Calculated properties

[r2SCAN meta-GGA] monoclinic HfMoAs4 [Cm]: mean Bader basin volume (Hf) = 13.3 Å³, mean Bader basin volume (Mo) = 14.4 Å³, mean Bader basin volume (As) = 20.6 Å³
[r2SCAN meta-GGA] La4CoCu [P21/m]: mean Bader basin volume (La) = 29.3 Å³, mean Bader basin volume (Co) = 25.8 Å³, mean Bader basin volume (Cu) = 29.1 Å³